First-principles data

Calculations on L12 Cu<sub>3</sub>Pd with r2SCAN meta-GGA yield a DOS within ~0.2 eV of E<sub>F</sub> of 0.365 states/eV per atom, a mean magnitude of the group velocity on the Fermi surface of 7.305 10⁵ m/s, a Hill shear modulus of 53.13 GPa, a Hill Young's modulus E<sub>H</sub> of 144.3 GPa, a c<sub>11</sub> of 206.7 GPa and a c<sub>12</sub> of 150.5 GPa. Calculations on MoW<sub>2</sub> (Cmcm) (ε<sub>biax</sub> = +2.4% in the (001) plane) with r2SCAN+SOC yield a DOS within ~0.2 eV of E<sub>F</sub> of 0.428 states/eV per atom. With HSE06 hybrid DFT, we obtain for GeLa<sub>4</sub>Si<sub>3</sub> (Pmm2) ((001) biaxial strain, ε<sub>∥</sub> = +1.5%, ε<sub>⊥</sub> = 0) a DOS within ~0.2 eV of E<sub>F</sub> of 0.665 states/eV per atom, a strain-induced change in total energy of 6.305 meV per atom and a ⟨σ<sub>∥</sub>⟩ (tension positive) of 2.574 GPa. With SOGGA, we obtain for C<sub>2</sub>Ge<sub>3</sub>Si<sub>5</sub> (Cm) (at 6 GPa) a DOS within ~0.2 eV of E<sub>F</sub> of 0.081 states/eV per atom. With GGA-PBEsol, we obtain for Mg2LaInSi (I4mm) a DOS within ~0.2 eV of E<sub>F</sub> of 0.563 states/eV per atom. Calculations on AuFe<sub>2</sub>Y<sub>3</sub> (P4/mmm) with HSEsol yield a DOS within ~0.2 eV of E<sub>F</sub> of 0.544 states/eV per atom, a spin polarisation in the vicinity of the Fermi level of -7.12 % and a maximum local spin moment of 3.476 μB. Calculations on Ge<sub>2</sub>Sc (Cmcm) (applied [100]–[001] shear of +1.12%) with rSCAN yield a DOS within ~0.2 eV of E<sub>F</sub> of 0.379 states/eV per atom. With GGA-PBEsol, we obtain for Cd<sub>3</sub>MgSe<sub>4</sub> (C2/m) (uniaxial strain ∥ [100]: +1%) a DOS within ~0.2 eV of E<sub>F</sub> of 0.144 states/eV per atom, a strain-induced change in total energy of 0.491 meV per atom and an axial stress under uniaxial loading (tensile positive) of 0.812 GPa. Calculations on GaGe (F-43m) with vdW-DF2 yield a DOS within ~0.2 eV of E<sub>F</sub> of 0.723 states/eV per atom, a mean magnitude of the group velocity on the Fermi surface of 6.132 10⁵ m/s, a Hill shear modulus of 3.93 GPa and a c<sub>44</sub> of 8.84 GPa. Calculations on BaInTe2F (P4/mmm) with r2SCAN meta-GGA yield a DOS within ~0.2 eV of E<sub>F</sub> of 0.300 states/eV per atom, a Hill shear modulus of 21.57 GPa, a Hill Young's modulus E<sub>H</sub> of 56.03 GPa, a c<sub>11</sub> of 88.73 GPa, a c<sub>12</sub> of 27.81 GPa and a c<sub>13</sub> of 23.26 GPa. With HSE12s, we obtain for WCuAl (Imma) a DOS within ~0.2 eV of E<sub>F</sub> of 0.215 states/eV per atom. With BEEF-vdW, we obtain for SnVS3Se (Pm) a DOS within ~0.2 eV of E<sub>F</sub> of 0.518 states/eV per atom, a spin polarisation in the vicinity of the Fermi level of 72.20 % and a maximum local spin moment of 1.083 μB. With TM, we obtain for HfS<sub>3</sub>TeV (P3m1) (ε<sub>biax</sub> = +3% in the (0001) plane) a DOS within ~0.2 eV of E<sub>F</sub> of 0.404 states/eV per atom, a spin polarisation in the vicinity of the Fermi level of 79.91 % and a maximum local spin moment of 1.362 μB. Calculations on TiTaIrNi5 (Pmm2) (-1.5% biaxial strain in the (010) plane) with r2SCAN meta-GGA (remark: doubtful: the average over energy may be far from the value at the Fermi level itself, and can even change the other way) yield a DOS within ~0.2 eV of E<sub>F</sub> of 0.299 states/eV per atom. Calculations on PtCuF4 (C2/m) (on the lattice of PtAgF4) with GGA-PBEsol (remark: doubtful) yield a DOS within ~0.2 eV of E<sub>F</sub> of 0.931 states/eV per atom. With MS-PBEl, we obtain for HfTiMo2N2 (Pm) (+6.75% shear strain between [001] and [010]) a DOS within ~0.2 eV of E<sub>F</sub> of 0.446 states/eV per atom, a strain-induced change in total energy of 28.81 meV per atom and a shear stress of 10.59 GPa. Calculations on Cu<sub>6</sub>GeMg (P4/mmm) with HISS (remark: doubtful: it relaxed to a cell whose proportions differ from the given one's by over 8%) yield a DOS within ~0.2 eV of E<sub>F</sub> of 0.213 states/eV per atom. With MS-PBEl, we obtain for Co2PtIr2Al3 (Pmm2) (on the lattice of Co2PtNi2Al3) a DOS within ~0.2 eV of E<sub>F</sub> of 0.521 states/eV per atom, a spin polarisation in the vicinity of the Fermi level of 15.58 % and a maximum local spin moment of 0.835 μB. Calculations on NbPd<sub>6</sub>Ta (P-6m2) ((11-20) biaxial strain, ε<sub>∥</sub> = +2%, ε<sub>⊥</sub> = 0) with GGA-PBEsol yield a DOS within ~0.2 eV of E<sub>F</sub> of 0.526 states/eV per atom, a strain-induced change in total energy of 18.65 meV per atom and a ⟨σ<sub>∥</sub>⟩ (tension positive) of 9.468 GPa. Calculations on Mn<sub>2</sub>MoS<sub>4</sub>Se<sub>2</sub> (P3m1) with r2SCAN+rVV10 yield a DOS within ~0.2 eV of E<sub>F</sub> of 0.250 states/eV per atom, a spin polarisation in the vicinity of the Fermi level of 90.77 % and a maximum local spin moment of 3.376 μB. With r2SCAN meta-GGA, we obtain for CuHf<sub>2</sub>IrTi<sub>2</sub> (P4/mmm) (ε<sub>biax</sub> = -3.6% in the (001) plane) a DOS within ~0.2 eV of E<sub>F</sub> of 0.493 states/eV per atom, a strain-induced change in total energy of 31.18 meV per atom and a ⟨σ<sub>∥</sub>⟩ (tension positive) of -8.345 GPa. With PBEsol+SOC, we obtain for NbNi<sub>2</sub>Si (Fm-3m) a DOS within ~0.2 eV of E<sub>F</sub> of 0.520 states/eV per atom. With LAK, we obtain for Al<sub>3</sub>Ir<sub>2</sub>RuSc<sub>3</sub> (P-62m) (uniaxial strain ∥ [0001]: -3.6%) a DOS within ~0.2 eV of E<sub>F</sub> of 0.726 states/eV per atom. Calculations on As<sub>2</sub>Mg<sub>6</sub>Mn (P-62m) with TPSS yield a DOS within ~0.2 eV of E<sub>F</sub> of 0.548 states/eV per atom, a spin polarisation in the vicinity of the Fermi level of -56.72 % and a maximum local spin moment of 3.572 μB.